Computed values

Crystal  Space group  Case  Method  Remark  Result
δ-SnAu  -  (0001)-plane biaxial strain: -2%  LAK  -  DOS within ~0.2 eV of E_F 0.361 states/eV per atom; avg. Fermi velocity v_F 11.46 10⁵ m/s; ⟨σ_∥⟩ (tension positive) -1.503 GPa
MgScPd2  Cmmm  -  TM  -  DOS within ~0.2 eV of E_F 0.528 states/eV per atom
SrRh4P3  P4/mmm  -  DFT (PBEsol)  -  DOS within ~0.2 eV of E_F 0.343 states/eV per atom; G_H 66.50 GPa; modulus of elasticity (Hill average) 169.4 GPa; C11 276.5 GPa; C12 145.5 GPa; C13 72.42 GPa
Nb5Ta2  I4/mmm, tetragonal  (001)-plane biaxial strain: +2%  DFT (r2SCAN)  -  DOS within ~0.2 eV of E_F 1.421 states/eV per atom; E_strain 11.11 meV/atom; ⟨σ_∥⟩ (tension positive) 4.719 GPa
In2AlMnBa  P4/mmm, tetragonal  -  PBEsol+SOC  -  DOS within ~0.2 eV of E_F 0.450 states/eV per atom
Al4NiRh3  P4/mmm, tetragonal  -  DFT (r2SCAN)  -  DOS within ~0.2 eV of E_F 0.368 states/eV per atom; G_H 96.33 GPa; modulus of elasticity (Hill average) 249.7 GPa; C11 308.7 GPa; C12 138.4 GPa; C13 166.9 GPa
Al2Mg6Sr  P4/mmm, tetragonal  +1.5% (001) biaxial strain, out-of-plane dimension fixed  N12-SX  doubtful  DOS within ~0.2 eV of E_F 0.308 states/eV per atom
Ga4As3N  Pm-3m, cubic  -  DFT (PBEsol)  doubtful  DOS within ~0.2 eV of E_F 0.484 states/eV per atom
ZnSr4  I4/mmm, tetragonal  (100)-plane biaxial strain: +1.2%  BEEF-vdW  -  DOS within ~0.2 eV of E_F 1.091 states/eV per atom; E_strain 1.330 meV/atom; ⟨σ_∥⟩ (tension positive) 0.441 GPa
1T-VSeS  -  -  SCAN  -  DOS within ~0.2 eV of E_F 0.806 states/eV per atom; avg. Fermi velocity v_F 2.792 10⁵ m/s
CoRh8  I4/mmm, tetragonal  under 4 GPa  DFT (PBEsol)  -  DOS within ~0.2 eV of E_F 1.401 states/eV per atom; degree of spin polarisation around E_F 5.48 %
Ag2AuSe2  C2/m, monoclinic  at the lattice parameters of AuAg2S2  DFT (r2SCAN)  -  DOS within ~0.2 eV of E_F 0.168 states/eV per atom
Pd2PtLi  P4/mmm, tetragonal  at the lattice parameters of MgPtPd2  DFT (LDA)  -  DOS within ~0.2 eV of E_F 0.890 states/eV per atom; avg. Fermi velocity v_F 3.455 10⁵ m/s
MoSiO2  P3m1, trigonal  -  rev-vdW-DF2  -  DOS within ~0.2 eV of E_F 0.325 states/eV per atom; avg. Fermi velocity v_F 5.543 10⁵ m/s
CsEuTe2  P63/mmc  -  DFT (PBEsol)  -  DOS within ~0.2 eV of E_F 1.342 states/eV per atom; degree of spin polarisation around E_F 82.15 %; largest single-site spin moment (m_max) 6.351 μB
In5CN4  I4/m, tetragonal  (110)-plane biaxial strain: +0.75%  DFT (r2SCAN)  -  DOS within ~0.2 eV of E_F 0.469 states/eV per atom; E_strain 1.279 meV/atom; ⟨σ_∥⟩ (tension positive) 2.261 GPa
Cd3Tm  Pm-3m, cubic  -  DFT (PBEsol)  -  DOS within ~0.2 eV of E_F 3.060 states/eV per atom; avg. Fermi velocity v_F 1.459 10⁵ m/s; degree of spin polarisation around E_F -80.69 %; largest single-site spin moment (m_max) 1.276 μB
Ba2SnBi5  I4mm  -  GAM  -  DOS within ~0.2 eV of E_F 0.467 states/eV per atom
AlB2-type VB2  -  (0001)-plane biaxial strain: -0.8%  LAK  -  DOS within ~0.2 eV of E_F 0.391 states/eV per atom; avg. Fermi velocity v_F 5.052 10⁵ m/s; E_strain 2.605 meV/atom; ⟨σ_∥⟩ (tension positive) -6.193 GPa
Ga4CuRh5  P4/mmm, tetragonal  -  DFT (PBEsol)  -  DOS within ~0.2 eV of E_F 0.345 states/eV per atom
CoNiAg6  Cmmm  -  hybrid DFT (HSE06)  -  DOS within ~0.2 eV of E_F 0.257 states/eV per atom; largest single-site spin moment (m_max) 2.338 μB
Zr3S4Te2  P3m1, trigonal  under 6 GPa  vdW-DF2  -  DOS within ~0.2 eV of E_F 0.267 states/eV per atom
PtW2Ta  Fm-3m, cubic  -  hybrid DFT (HSE06)  -  DOS within ~0.2 eV of E_F 0.812 states/eV per atom; avg. Fermi velocity v_F 3.836 10⁵ m/s
WTaN2  P-6m2, hexagonal  (0001)-plane biaxial strain: -2.4%  LDA (VWN)  -  DOS within ~0.2 eV of E_F 0.373 states/eV per atom; avg. Fermi velocity v_F 6.147 10⁵ m/s
Ag4Au5Pd  Cmmm, orthorhombic  -  DFT (LDA)  -  DOS within ~0.2 eV of E_F 0.272 states/eV per atom
In2B2As3Sb  Fmm2  at 2 GPa  TPSS  -  DOS within ~0.2 eV of E_F 0.071 states/eV per atom
GaAu2PdSc4  R-3m, rhombohedral  -  DFT (PBEsol)  -  DOS within ~0.2 eV of E_F 0.725 states/eV per atom; G_H 39.00 GPa; modulus of elasticity (Hill average) 104.7 GPa; C11 171.0 GPa; C12 88.39 GPa; C13 71.58 GPa
AlBaBr6  Fm-3m, cubic  -  rSCAN  -  DOS within ~0.2 eV of E_F 1.343 states/eV per atom
Sn2ZrSe6  P-31m, trigonal  -  PBEsol+SOC  -  DOS within ~0.2 eV of E_F 0.206 states/eV per atom
VHfAl2N4  R3m, rhombohedral  -  DFT (r2SCAN)  -  DOS within ~0.2 eV of E_F 0.219 states/eV per atom
CoNbHfGe2  C2/m, monoclinic  -  DFT (LDA)  -  DOS within ~0.2 eV of E_F 0.546 states/eV per atom
LaCuZn2Si  Imm2  -  vdW-DF-cx  -  DOS within ~0.2 eV of E_F 0.379 states/eV per atom